- Si(100)-(2×1), with one H on each dimer atom, O atom (bonded to 2 Si of the surface) of reacted MoO2Cl2 (split into Cl2HMoO (with H from the slab, on Si) and O (on Si)), coverage 0.85 per nm²: HSE06 ΔSCF on r2SCAN+rVV10 geometries (remark: its lab check passed, but had no case like this; other products may be lower) O 1s XPS peak position on a binding-energy scale zeroed at the adsorbate-free surface's vacuum level and calibrated with one measured line 535.71 eV
- hydroxylated m-HfO2(-111) slab with 2.3 singly coordinated and 2.3 bridge-bonded OH groups per nm² of surface, O atom (bonded to C; accepting an H bond from O; one of 2 alike) of intact adsorbed Mo(CO)6, adsorbate coverage of 0.76 per nm²: PBEsol ΔSCF on r2SCAN+rVV10 geometries (remark: its lab check passed, but had no case like this; a bond of the surface opens) O 1s XPS peak position on a binding-energy scale zeroed at the adsorbate-free surface's vacuum level and calibrated with one measured line 538.33 eV, ΔE_B(O 1s) relative to the substrate line 2.98 eV
- amorphous SiO2 with 4.1 OH per nm², surface O atom (bonded to H and Si, and to Mg of the adsorbate; level with the adsorbate-free surface's top heavy atom; one of 2 alike) beside intact adsorbed MgCp2, coverage 0.69 per nm²: r2SCAN ΔSCF on r2SCAN+rVV10 geometries (remark: its lab check passed, but had no case like this; one small patch, and a learned potential made the glass; the surface is metastable, as it has a lower form; partly dissociated, with a bond stretched by over 18%) O 1s XPS peak position on a binding-energy scale zeroed at the adsorbate-free surface's vacuum level and calibrated with one measured line 538.07 eV, ΔE_B(O 1s) relative to the substrate line -0.13 eV, O 1s initial-state shift vs. the substrate line -0.13 eV, screening component of the substrate-referenced oxygen 1s binding-energy shift 0.00 eV
- Al2O3(0001) (α phase, fluorinated, bridging F: 15.3 nm⁻²), O atom (bonded to F and 2 Al of the surface) of reacted atomic O (turned into FO (with F from the slab, on Al)), adsorbate coverage of 0.73 per nm²: PBEsol ΔSCF on r2SCAN+rVV10 geometries (remark: its lab check passed, but had no case like this; other products may be lower; less sure, as electrons probably drifted into a level that the hole pulls down) O 1s XPS peak position on a binding-energy scale zeroed at the adsorbate-free surface's vacuum level and calibrated with one measured line 540.39 eV, ΔE_B(O 1s) relative to the substrate line 2.17 eV
- hydroxylated monoclinic ZrO2(-111) surface (4.5 bridging OH/nm²), surface O atom (bonded to 3 Zr, and to Hf of the adsorbate; 1.1 Å below the adsorbate-free surface's top heavy atom) beside the adsorbed product of the step O-H* + HfCl4 → O-HfCl3* + HCl, adsorbate coverage of 0.75 per nm²: r2SCAN ΔSCF on r2SCAN+rVV10 geometries (remark: its lab check passed, but had no case like this; the product may have lower forms) O 1s XPS peak position on a binding-energy scale zeroed at the adsorbate-free surface's vacuum level and calibrated with one measured line 534.45 eV, ΔE_B(O 1s) relative to the substrate line -0.21 eV, O 1s initial-state shift vs. the substrate line -0.23 eV, screening component of the substrate-referenced oxygen 1s binding-energy shift 0.02 eV